First-principles data

Formula, Space group, System, Functional, Remark, Result
Bi3InTe6, Cm, "point defect Sb_{Te} (site 6 of 6), 1 in 18", mTASK, -, computed widest gap in the density of states around E_F 0.818 eV; computed HOMO-LUMO energy gap ΔE_HL 0.000 eV
Ca2LaN2, R-3m, "point defect V_{La} (q = 0), 35-atom cell, from the pure elements", DFT (LDA), doubtful: it includes the strain energy of another functional's geometry, formation energy 4.64 eV
CaCoGa4, P21/m, "Al substituting for Co, 1 in 4", DFT (PBEsol), -, electronic density of states near the Fermi level (within about 0.4 eV) 0.418 states/eV per atom
AlGa3TeSeS2, Cm, -, rev-vdW-DF2, -, onset energy of strong light absorption (abs. coeff. 10/μm) 2.453 eV; reflectivity R(λ = 589 nm) 30.14 %; n(589 nm) 3.427; 589 nm extinction coefficient 0.159; n(193 nm) 1.515; 193 nm extinction coefficient 2.349